First-principles data

Q: What does r2SCAN give for a Mn_Li center (3-fold site) in Li2TiTeO6 (space group R3) (1 in 8) (remark: doubtful: the moment doesn't fit the electron count, so bands are partly filled on this k-mesh)?
A: The total magnetic moment per cell is 4.89 Bohr magnetons and the largest atomic spin magnetic moment is 4.222 Bohr magnetons.

Task: estimate the PBEsol+D3(BJ) result for a Sb_Se center (site 3 of 3) in Sr4SSe3 (space group P2/c) (1 in 12) (remark: doubtful: the moment doesn't fit the electron count, so bands are partly filled on this k-mesh).
Answer: total magnetic moment per cell 0.722 Bohr magnetons and largest atomic spin magnetic moment 0.435 Bohr magnetons